DFT results

The recoil ejection of AlCl from the surface of initially clean Al(111) with 10.9 Cl atoms added per nm² (kick along the outward normal to the group fragment of 1 Al and 1 Cl as a whole with ligands that it shared with its neighbours, which has 7 Al-Al and 1 Cl-Al bonds to the surface and whose Al lies 5.66 Å below the highest atom, 0.83 nm² cell at 0 K, one trajectory after a recoil of 3.125 eV) was studied in r2SCAN molecular dynamics, where its magnetic moment within the fragment of 1 Al and 1 Cl's atomic spheres (at 192.46 fs) equals 0.00 μB, its magnetic moment within the fragment of 1 Al and 1 Cl's atomic spheres (at 254.79 fs) equals 0.00 μB, its magnetic moment within the fragment of 1 Al and 1 Cl's atomic spheres (at 317.13 fs) equals 0.00 μB, its magnetic moment within the fragment of 1 Al and 1 Cl's atomic spheres (at 367.77 fs) equals 0.00 μB, its magnetic moment within the fragment of 1 Al and 1 Cl's atomic spheres (at 418.42 fs) equals 0.00 μB and its magnetic moment within the fragment of 1 Al and 1 Cl's atomic spheres (at 472.96 fs) equals 0.00 μB.